* alpha-OsP4 (space group P21/c): HSE06 electronic dielectric constant 13.4, n 3.66, birefringence magnitude 0.112, electronic zero-frequency reflectivity R(0) 0.326, α_e 14.9 Å³ per formula unit
* ZrPdSi (space group Pnma, orthorhombic): r²SCAN with spin–orbit coupling (remark: The undoped crystal's own electrons and holes change the coefficient by 10 μV/K or more up to 10²¹ per cm³ at 300 K, up to 10²¹ at 600 K and up to 10²¹ at 900 K, and the second set's often at heavier doping and lower temperature too. Those values, of which some even have their sign reversed, hang on the overlap, and on giving electrons and holes the same relaxation time. HSE06 gives these bands no gap) intrinsic electrical conductivity in the a direction divided by the relaxation time at room temperature 17 ×10¹⁸ per Ω m s, intrinsic electrical conductivity in the a direction divided by the relaxation time at 600 K 21 ×10¹⁸ per Ω m s, intrinsic electrical conductivity in the a direction divided by the relaxation time at 900 K 26 ×10¹⁸ per Ω m s, ratio of b-axis electrical conductivity to relaxation time at room temperature without doping 31 ×10¹⁸ per Ω m s, ratio of b-axis electrical conductivity to relaxation time at 600 K without doping 36 ×10¹⁸ per Ω m s, ratio of b-axis electrical conductivity to relaxation time at 900 K without doping 44 ×10¹⁸ per Ω m s
* Pb2O(OH)I (space group C2/m, monoclinic), conduction-band electrons: HSE06 with spin–orbit coupling thermopower at 900 K for a doping level of 1e+18 cm⁻³ -646 μV/K, thermopower at 900 K for a doping level of 1e+19 cm⁻³ -448 μV/K, thermopower at 900 K for a doping level of 1e+20 cm⁻³ -259 μV/K, thermopower at 900 K for a doping level of 1e+21 cm⁻³ -104 μV/K
* RbEuSiS4 (space group P212121, orthorhombic), at T = 300 K: r²SCAN+rVV10 median group velocity of heat-carrying phonons along the direction of lowest thermal conductivity 1.2 km/s, median heat-carrier lifetime in the least thermally conductive direction 14 ps